interstitial H near the Al$_{2}$SiO$_{5}$/GaN(0001) interface, 5.0 Å into the amorphous Al2SiO5 from interface 1, the Ga face, (0001), of GaN against Al2SiO5, bonded to 1 O at charge +1, bonded to 1 Si at charge -1, Fermi level at the VBM of GaN, against H2 molecules / HISS (remark: one site in one model; the H stays a proton, with its electrons on the stack's own atoms; not checked against measurements) / formation energy (q = 0) 2.24 eV